First-principles data

Ga1 O8 P2 Sc1 [P4̄], biaxially strained by -2% in the (001) plane | DFT (PBEsol) | average electron effective mass 0.70 m0